crystal	space group	case	method	remark	work function [eV]
(101)-oriented tetragonal Hf$_4$Ru$_5$Sn surface	P4/mmm	9.5 Å slab	HISS	-	3.50
(110)-oriented cubic YAl surface	Pm-3m	12.6 Å slab	DFT-PBEsol	-	3.54
MgYNi2Si2	P-3m1	(11-20) surface, 4.0 Å film	BLYP	-	3.26
BaRh2Sn	P63/mmc	(10-10) surface, 7.9 Å film	DFT-HSE06	-	3.01
IrPTe	Pmn21	(010) surface, 14.7 Å film	DFT-HSE06	doubtful	4.88
Sc4ZrAg	P4/mmm	(110) surface, 9.0 Å film	DFT-PBEsol	-	3.19
Ca	-	slab model of the (0001) surface, thickness t ≈ 13 Å	DFT-HSE06	-	3.18
Sc5Bi4Se	-	(001) film, about 15 Å thick (on the ordered crystal's own axes), with Sb for the outermost Bi	optPBE-vdW	-	4.08
(10-10)-oriented trigonal La$_3$In$_2$Ga surface	P-3m1	18.8 Å slab	r2SCAN+SOC	-	3.01
(100)-oriented orthorhombic YNiAl$_2$ surface	Cmmm	10.4 Å slab	DFT-PBEsol	-	4.22
(100)-oriented orthorhombic BaRu$_2$O$_6$ surface	Pbam	9.0 Å slab	mBEEF	-	5.11
W$_5$Ag	-	slab model of the (010) surface, ~14 Å thick ({100} of the parent cubic lattice), outermost W replaced by Ta	DFT-r2SCAN	-	4.37
VCo4Al5	P4/mmm	(110) surface, 5.9 Å film	r2SCAN+rVV10	doubtful	4.79
(11-20)-oriented rhombohedral Ti$_2$CSb surface	R-3m	6.4 Å slab	r2SCAN+rVV10	-	3.98
Au2Cu8Ge	-	(100) film, about 13 Å thick (on the ordered crystal's own axes), with Pt for the outermost Au	DFT-PBEsol	-	5.10
SrIrNiZn	-	slab model of the (11-20) surface, about 8 Å thick, with platinum in place of the outermost iridium	r2SCAN-L	-	3.68